Calculated properties

| Formula | Space group | Case | Functional | Remark | Result |
|---|---|---|---|---|---|
| TiClI2 | Cmcm | neutral iodine-site vacancy (VI), calculated in a cell of 32 atoms | vdW-DF2 | doubtful: the moment doesn't fit the electron count, so bands are partly filled on this k-mesh | total spin moment m_s of the cell 3.405 Bohr magnetons; largest on-site spin moment 0.675 Bohr magnetons |
| Zr4FeAg | P4/mcc | - | r2SCAN meta-GGA | - | E_f -0.01 eV/atom |
| Ni2In3 | P-3m1 | iridium dopant on a nickel site (IrNi), 1 out of 12 | r²SCAN+rVV10 | - | DOS near E_F (about ±0.4 eV) 0.339 states/eV per atom |
| WRhPtNi | I-4m2 | neutral nickel-site vacancy (VNi), pure-element reservoirs, 32-atom supercell | PET-OMat-S (machine-learned potential) | - | E_form 1.49 eV |
| NiWP2 (10-10) surface | P6_3/mmc | d_slab = 5.7 Å | HSEsol | - | electron work function 5.10 eV |
| Al3AsSb2 | P6_3mc | neutral aluminum-site vacancy (VAl) (next to 3 As and 1 Sb), pure-element reservoirs, 48-atom supercell | DFT (PBEsol) | doubtful | E_form 2.97 eV |
| Sc2HfIn | P4/mmm | (110) surface, 6.9 Å film | HSE03+SOC | doubtful: it includes the strain energy of another functional's geometry | E_surf 1.31 J/m² |
| Ba2MgAg7 | P-4m2 | neutral magnesium antisite on the barium site (MgBa), calculated in a cell of 30 atoms | SOGGA | - | DOS near E_F (about ±0.4 eV) 0.399 states/eV per atom |
| IrSn4 (100) surface | P4/nbm | d_slab = 6.3 Å | HSEsol | - | DOS near E_F (about ±0.2 eV) 0.461 states/eV per atom |
| TaNb2WS8 | R3m | - | r²SCAN+SOC | - | DOS near E_F (about ±0.4 eV) 0.502 states/eV per atom |
| Fe4GaAl3 | Pmmm | Os substituting for Fe (next to 8 Al), 1 in 16 | r2SCAN meta-GGA | doubtful: it includes the strain energy of another functional's geometry | substitution energy -0.84 eV |
| Mg5Bi (10-10) surface | R32 | d_slab = 4.8 Å | DFT (PBEsol) | - | electron work function 3.60 eV |
| manganese tetraboride | - | (010) thin film, roughly 11 Å in thickness, outermost B sites occupied by Al | r2SCAN meta-GGA | doubtful | net magnetic moment μ 0.01 μB per atom |
| ScCuOS (100) surface | P4/nmm | d_slab = 3.6 Å | HSE06 hybrid DFT | - | E_surf 0.59 J/m² |
| Ni3Ge2 | R-3m | (10-11) surface, 8.3 Å film | DFT (PBEsol) | - | electron work function 4.68 eV |
| Ga2Al3PAs4 | Imm2 | - | HSE06 hybrid DFT | - | calculated minimum direct band gap 2.059 eV |